formula  symmetry  theory  result
Cs6Br3Cl2  C2/m  r2SCAN+rVV10  net spin moment 0.00 Bohr magnetons per atom
Rb3TlO2  Pmmn  r2SCAN+rVV10 shifted to the HSE06 gap  direct-transition absorption coefficient α(589 nm) 5.1 per μm